Computed values

* BiPd₂Sb(101̄1) slab (space group No. 187): r2SCAN+rVV10 surface energy 0.99 J/m2
* ZnZr₂(110) slab (space group No. 139): r2SCAN surface energy 1.72 J/m2